First-principles data

Compound	Space group	Theory	V/N [Å³ per atom]
ZnPdTi2	P4/mmm, #123	PBEsol	15.1